Simulation summary

* NbNi₃ (space group R3̄m, no. 166), (0001) face, film thickness 12.8 Å: EV93 density of states within about 0.2 eV of the Fermi level 0.512 states/eV per atom
* Ca₅Au₄In (space group P4/mmm, no. 123): LDA density of states within about 0.2 eV of the Fermi level 0.593 states/eV per atom
* Y2Pd2Au (space group P4/mbm), (100) surface, 14.8 Å film: r2SCAN density of states within about 0.2 eV of the Fermi level 0.589 states/eV per atom
* HfTiNi2 (space group R-3m), (11-20) surface, 6.2 Å film: r2SCAN density of states within about 0.2 eV of the Fermi level 0.978 states/eV per atom
* Mg2YGa4 (space group C2/c), (001) surface, 14.4 Å film: BEEF-vdW density of states within about 0.2 eV of the Fermi level 0.451 states/eV per atom
* BaRh2In5 (space group Immm): HSE06 density of states within about 0.2 eV of the Fermi level 0.430 states/eV per atom
* Ti₂Sn₃S₆Se₄ (space group C2/m, no. 12), nanosheet, 1 ML: vdW-DF-cx density of states within about 0.2 eV of the Fermi level 0.172 states/eV per atom
* V₂MoAu (space group P4/nmm, no. 129): r2SCAN+SOC density of states within about 0.2 eV of the Fermi level 0.738 states/eV per atom
* FeTi₂Si₂ (space group P4/mbm, no. 127): rev-vdW-DF2 density of states within about 0.2 eV of the Fermi level 0.667 states/eV per atom, spin polarisation near the Fermi level 6.29 %, largest spin moment on one atom 1.432 μB
* SrCd2 (space group Imma), (110) surface, 8.5 Å film: HSE06 density of states within about 0.2 eV of the Fermi level 0.582 states/eV per atom
* SrZn2GeSi (space group I4mm), (100) surface, 4.3 Å film: HSE06 density of states within about 0.2 eV of the Fermi level 0.214 states/eV per atom
* Zr2Ni3CuGa2 (space group P3m1), (11-20) surface, 4.1 Å film: PBEsol density of states within about 0.2 eV of the Fermi level 0.836 states/eV per atom
* Sc₂Pd₂Sn (space group P4/mbm, no. 127), (100) face, film thickness 3.7 Å: PBEsol density of states within about 0.2 eV of the Fermi level 0.470 states/eV per atom
* CoNi₄ (space group I4/m, no. 87), (001) face, film thickness 6.9 Å: LDA density of states within about 0.2 eV of the Fermi level 1.523 states/eV per atom, spin polarisation near the Fermi level -80.83 %, largest spin moment on one atom 1.862 μB
* Ag2V3S6Te (space group P-62m), (10-10) surface, 9.4 Å film: PBEsol density of states within about 0.2 eV of the Fermi level 0.466 states/eV per atom
* Sc₅GeS₅ (space group C2/m, no. 12), (100) face, film thickness 11.0 Å: r2SCAN+D3(BJ)-ATM density of states within about 0.2 eV of the Fermi level 0.378 states/eV per atom
* TiFeCoGa (space group F4̄3m, no. 216): r2SCAN-L density of states within about 0.2 eV of the Fermi level 0.161 states/eV per atom, mean Fermi velocity 2.020 10⁵ m/s
* V3C (space group Pmmn), (100) surface, 4.1 Å film: r2SCAN+D3(BJ) density of states within about 0.2 eV of the Fermi level 1.159 states/eV per atom
* NiAu5, (100) film, about 13 Å thick ({100} on the underlying tetragonal axes): PBEsol density of states within about 0.2 eV of the Fermi level 0.557 states/eV per atom
* CaAu3Sn3 (space group P21/m), (010) surface, 9.4 Å film: PBEsol density of states within about 0.2 eV of the Fermi level 0.375 states/eV per atom
* RhNiZn2 (space group Fm-3m), (110) surface, 8.2 Å film: PBEsol density of states within about 0.2 eV of the Fermi level 0.540 states/eV per atom
* Co₂GaGe (space group Fm3̄m, no. 225), (110) face, film thickness 8.1 Å: HSE06 density of states within about 0.2 eV of the Fermi level 0.243 states/eV per atom, spin polarisation near the Fermi level 1.23 %, largest spin moment on one atom 1.713 μB
* δ′-dititanium nitride, (101) face, film thickness 11.2 Å: HSE06 density of states within about 0.2 eV of the Fermi level 0.450 states/eV per atom
* CaY₃Zr₂N₆ (space group C2/m, no. 12), (100) face, film thickness 21.3 Å: r2SCAN density of states within about 0.2 eV of the Fermi level 0.137 states/eV per atom
* Co3Pd3Ni (space group R3m), (11-20) surface, 6.5 Å film: PBEsol density of states within about 0.2 eV of the Fermi level 1.303 states/eV per atom, spin polarisation near the Fermi level -68.19 %, largest spin moment on one atom 1.996 μB
* Fe₅Co₄Ge (space group C2/m, no. 12), (100) face, film thickness 23.0 Å: PBEsol density of states within about 0.2 eV of the Fermi level 0.681 states/eV per atom, spin polarisation near the Fermi level -33.80 %, largest spin moment on one atom 2.917 μB
* In3Te (space group R-3m), (11-20) surface, 6.2 Å film: r2SCAN (remark: doubtful) density of states within about 0.2 eV of the Fermi level 0.247 states/eV per atom
* Nb₃Pd (space group Cmmm, no. 65), (010) face, film thickness 8.7 Å: r2SCAN density of states within about 0.2 eV of the Fermi level 1.000 states/eV per atom
* MgZr₂N₃ (space group Pnma, no. 62), (001) face, film thickness 9.5 Å: HSEsol density of states within about 0.2 eV of the Fermi level 0.212 states/eV per atom
* LaPt₂Ge (space group Pnma, no. 62), (100) face, film thickness 7.6 Å: HISS density of states within about 0.2 eV of the Fermi level 0.466 states/eV per atom
* TiPt₂ (space group Immm, no. 71), (010) face, film thickness 11.3 Å: r2SCAN density of states within about 0.2 eV of the Fermi level 0.800 states/eV per atom
* TiTaMoRh (space group F-43m), (110) surface, 8.8 Å film: HSE06 density of states within about 0.2 eV of the Fermi level 0.515 states/eV per atom